Computed values

- orthorhombic TaOsGe (tantalum osmium germanide) (Pnma, no. 62): r²SCAN magnetic moment 0.00 μB per atom
- cubic ScOs$_2$Sb (scandium osmium antimonide) (Fm$\bar{3}$m, no. 225): r²SCAN magnetic moment 0.00 μB per atom